Computed values

1. Ta2SiC (P63/mmc): DFT-r2SCAN resistivity times mean free path along worst axis 18.4 ×10⁻¹⁶ Ω m²
2. C4H12N18O4Zn (P21/c): DFT-HSE06 theoretical band gap 4.8 eV
3. cubic ordered Mg$_{0.5}$Zn$_{0.5}$Zr$_{3}$ (Pm$\bar{3}$): DFT-r2SCAN volume 22 Å³ per atom
4. orthorhombic Mg$_{2}$Ir$_{2}$Al (Immm): DFT-r2SCAN formation energy -0.6 eV per atom
5. orthorhombic Pd$_{14}$AuSn (Amm2): DFT-r2SCAN volume 15 Å³ per atom
6. Ti5AgZn4 (P4/mmm): DFT-r2SCAN states at the Fermi level per eV per atom of its element (Ti 3d) 0.84, states at the Fermi level per eV per atom of its element (Ag 4d) 0.075, states at the Fermi level per eV per atom of its element (Zn 3d) 0.015
7. cubic VZn$_{6}$ (Fm$\bar{3}$m): DFT-r2SCAN shear modulus 42.6 GPa, Young's modulus 110 GPa, Poisson ratio 0.30, density 6.76 g/cm³, hydrostatic bulk modulus 90.8 GPa, universal anisotropy index 1.0
8. monoclinic Y$_{4}$Ni$_{2}$SnGe$_{4}$ (C2/m): DFT-r2SCAN elastic constant (C46) 8.8 GPa
9. trigonal CaPd$_{3}$Cu$_{8}$ (P3m1): DFT-r2SCAN states at the Fermi level per eV per atom of its element (Ca 3d) 0.29, states at the Fermi level per eV per atom of its element (Pd 4d) 0.30, states at the Fermi level per eV per atom of its element (Cu 3d) 0.099
10. hexagonal Pr$_{5}$Ge$_{3}$C (P6$_{3}$/mcm): DFT-r2SCAN interband ε2 (3 eV) 10, interband ε2 (5 eV) 11
11. monoclinic K$_{3}$AuSe$_{13}$ (P2/c): r2SCAN+rVV10 energy above hull 0.0 meV/atom, cohesive energy 2.91 eV/atom, density 4.56 g/cm³, formation energy with spin-orbit coupling -0.458 eV/atom
12. BiAlMg$_{14}$ (Amm2, No. 38): DFT-r2SCAN mean Bader charge (Al) -2.65 e, mean Bader charge (Bi) -2.22 e
13. monoclinic BaZn$_{2}$ (C2/c): DFT-r2SCAN field gradient Vzz (Ba) 3.63 ×10²¹ V/m², field gradient's asymmetry (Ba) 0.13, quadrupole coupling size (Ba) 20.7 MHz, highest NQR line (Ba) 10.4 MHz, field gradient Vzz (Zn) -2.38 ×10²¹ V/m², field gradient's asymmetry (Zn) 0.66
14. monoclinic NaBaNbS$_{4}$ (P2$_{1}$/c): r2SCAN+rVV10 volume 26 Å³ per atom
15. trigonal K$_{3}$Tl(SO$_{4}$)$_{2}$ (P$\bar{3}$m1): DFT-r2SCAN mean Bader charge (K) 0.89 e, mean Bader charge (Tl) 0.84 e, mean Bader charge (S) 4.04 e, mean Bader charge (O) -1.45 e
16. tetragonal HfVPt$_{6}$ (P4/mmm): DFT-r2SCAN (remark: metallic, and in good metals electrons carry most of the heat) bulk over shear modulus 2.26, longitudinal sound speed 4.59 km/s, transverse sound speed 2.42 km/s, mean sound speed 2.71 km/s, Debye temperature 323 K, minimum lattice thermal conductivity 0.84 W/(m K)
17. rhombohedral ZnHfF$_{6}$ (R$\bar{3}$): DFT-r2SCAN field gradient Vzz (Zn) -0.26 ×10²¹ V/m², field gradient's asymmetry (Zn) 0.00, quadrupole coupling size (Zn) 0.774 MHz, highest NQR line (Zn) 0.232 MHz, field gradient Vzz (Hf) -1.32 ×10²¹ V/m², field gradient's asymmetry (Hf) 0.00
18. ZrCuIn (P-62m): DFT-r2SCAN permittivity at 633 nm (ε1) 3.4, permittivity at 633 nm (ε2) 22
19. tetragonal Ni$_{6}$SiAs (P4/mmm): DFT-r2SCAN unscreened plasma energy of free electrons 2.92 eV, least unscreened plasma energy over polarisations 2.62 eV, lowest plasmon 19.74 eV, plasmonic quality −ε1/ε2 at 633 nm 0.49, sunlight absorbed by an opaque piece 37 %, daylight through a 10 nm film 19 %
20. TaPCl10 (P-1): r2SCAN+rVV10 nearest neighbours (P–Cl) 1.94 Å, nearest neighbours (Ta–Cl) 2.35 Å
21. CrVWO6 (P-31c): r2SCAN+U electrons per atom (filled shells, Cr 3d) 4.1, band centre from the valence band top (filled shells, Cr 3d) -3.06 eV, electrons per atom (filled shells, V 3d) 3.0, band centre from the valence band top (filled shells, V 3d) -2.30 eV, electrons per atom (filled shells, W 5d) 3.0, band centre from the valence band top (filled shells, W 5d) -6.09 eV
22. Ba6YCu3O11 (Cm): DFT-HSE06 sizes of the largest moments within atomic spheres (Cu) 0.60 μB, sizes of the largest moments within atomic spheres (O) 0.20 μB
23. monoclinic SnAsN (P2$_{1}$/c): r2SCAN+rVV10 field gradient Vzz (Sn) -0.50 ×10²¹ V/m², field gradient's asymmetry (Sn) 0.70, field gradient Vzz (As) -9.84 ×10²¹ V/m², field gradient's asymmetry (As) 0.03, quadrupole coupling size (As) 74.0 MHz, highest NQR line (As) 37.0 MHz
24. NiGaSi (F-43m): DFT-r2SCAN theoretical band gap 0.0 eV